Calculated properties

- half-Heusler YPtSb, +2% biaxial strain in the (001) plane: DFT (PBEsol) lowest zone-center optical phonon frequency (negative if imaginary) 121.9 cm-1